Computed values

trigonal C2MoSiTi2 [P3m1], neutral Mo_Ti defect (site 3 of 4), 48-atom simulation cell, with respect to the elemental phases
functional: r2SCAN+rVV10
E_f: 1.74 eV